D019 ZrNi3 by DFT-PBEsol → magnetization M 0.00 μB/atom
Mg2CdSe3 (Cc, No. 9) by r2SCAN+rVV10 → shear modulus G 16 GPa, Young's modulus of elasticity 44 GPa
CaMgPd(101) (Pnma, No. 62) by r2SCAN+rVV10 → work function φ 3.00 eV
β-CsBiS2 (P21/c) by DFT-HSE06 → computed electronic band gap 2.36 eV [observed: band gap = 1.43 eV (β, CsSbS2 type)]
InSn2Bi(211) (I-42d, No. 122) by r2SCAN+rVV10 → surface energy per unit area 0.57 J m⁻²
AgIn3As2S2 (P-4m2, No. 115) by DFT-HSE06 → computed E_g (direct) 0.68 eV
ScNb2Al4 (I4/mmm), (301) surface by DFT-r2SCAN → work function φ 3.91 eV
Zr2Co3Ga(10-12) (P6_3/mmc, No. 194) by DFT-r2SCAN → H adsorption energy (r2SCAN) -0.84 eV, N adsorption energy (r2SCAN) -1.92 eV, E_ads(H) − E_ads(N) (r2SCAN) 1.08 eV
CdCN2 (R-3m, No. 166) by r2SCAN+rVV10 → D_calc 4.86 g/cm³, E_compound − E_competing phases -27 meV per atom, cohesive energy E_c 4.71 eV atom⁻¹
Zn3Ga2Se6(11-23) (R3, No. 146) by DFT-r2SCAN → surface energy per unit area 0.46 J m⁻²
HfZr3N2 (P-3m1), (20-21) surface by DFT-r2SCAN → work function φ 3.47 eV
Sb4Te2S (R-3m) by DFT-r2SCAN → magnetization M 0.00 μB/atom
ScSbS3 (P21/m) by DFT-HSE06 → computed electronic band gap 1.33 eV
Hf5NiSb3 (P6_3/mcm, No. 193) by DFT-PBEsol → bulk modulus 135 GPa
Bi4As2Se3 (P-3m1, No. 164) by r2SCAN+D4 → bulk modulus 36 GPa
Cs3Mo2Cl9(10-11) (P6_3/mmc, No. 194) by r2SCAN+U+rVV10 → surface energy per unit area 0.25 J m⁻²
Ba8Bi5S (I-4, No. 82) by r2SCAN+rVV10 → magnetization M 0.00 μB/atom
SrMg2P2 (P-3m1, No. 164) by DFT-HSE06 → computed E_g (direct) 2.99 eV, computed band gap with SOC 2.09 eV, D_calc 2.85 g/cm³, E_compound − E_competing phases -97 meV per atom
SrY2F8 (C2/m) by DFT-r2SCAN → shear modulus G 27 GPa, Young's modulus of elasticity 73 GPa
Pb2ZrTiO6 (I4mm) by DFT-r2SCAN → D_calc 7.94 g/cm³, E_compound − E_competing phases 31 meV per atom, cohesive energy E_c 5.92 eV atom⁻¹
Ir3Al5(221) (C2/c, No. 15) by DFT-r2SCAN → surface energy per unit area 1.65 J m⁻²
monoclinic Sr2SiO4 by the study of doping limits (r2SCAN, against HSE06's band edges) → n-type doping limit (E_CBM − E_F) 0.87 eV
TaNbW (Fmm2, No. 42), isolated Cu impurity by DFT-r2SCAN → enthalpy of solution of Cu 1.00 eV, enthalpy of dissolution per Cu atom at saturation 1.03 eV, Cu impurity relaxation volume Ω_rel -4.8 Å3, solution enthalpy difference (at saturation minus from the element) 0.03 eV
Zr3BSe3 (P2_1/m, No. 11) by DFT-r2SCAN → magnetization M 0.00 μB/atom